Formula; System; Functional; Remark; Hf 4f7/2 binding energy (referenced to the vacuum level of the adsorbate-free surface, calibrated to one measured line) [eV]
fluorinated monoclinic HfO2(-111), with 18.3 F per nm²; "surface Hf atom (bonded to 5 F, and to F of the adsorbate; 0.1 Å above the adsorbate-free surface's top heavy atom) beside reacted F2 (split into 2 × F (on Hf)), coverage 0.76 per nm²"; r2SCAN ΔSCF on r2SCAN+rVV10 geometries; "its lab check passed, but had no case like this; the surface is metastable, as it has a lower form; its calibration, in a metal, may not carry over; other products may be lower; less sure for a transition metal in a compound"; 25.92